| compound | case | method | remark | result |
|---|---|---|---|---|
| hydroxylated monoclinic HfO2(-111) slab carrying 2.3 terminal OH groups, 2.3 bridging OH groups and 2.3 H2O molecules per square nanometer of surface | C atom (in C4F5; bonded to C and F, and to O of the surface) of reacted hexafluorobutadiene (split into F (on Hf) and C4F5 (on O)), coverage 0.76 per nm² | r2SCAN+rVV10 | other products may be lower | C–C bond length 1.35 Å; internuclear distance of the carbon-fluorine bond 1.37 Å; interatomic distance of the C-O bond (adsorbate to substrate) 1.27 Å; vertical distance above the highest heavy atom of the adsorbate-free surface 1.1 Å |
| OH-terminated amorphous SiO2 (4.1 OH nm⁻²) | I atom (in I2Si; bonded to Si; one of 2 alike) of the adsorbed product of the step O-H* + O-SiI3* → (O)2SiI2* + HI (earlier: SiI4 binds at O-H and loses I as HI), coverage 0.69 per nm² | r2SCAN+rVV10 | one small patch, and a learned potential made the glass; the surface is metastable, as it has a lower form; the product may have lower forms | internuclear distance of the iodine-silicon bond 2.43 Å; vertical distance above the highest heavy atom of the adsorbate-free surface 2.2 Å |